Computed values

monoclinic ZrO2 in P21/c, interstitial N, charge -2, spin 1/2, about C1 symmetry, nucleus: Zr with 7 O at 2.10 to 2.44 Å and 1 N at 2.17 Å, 2.17 Å from the atom with the most spin by PBEsol on HSE06 geometries (remark: this charge is never the stable one) → quadrupole interaction constant eQV_zz/h for zirconium-91 25.5 MHz, net unpaired spin inside the atomic Voronoi polyhedron 0.015 electrons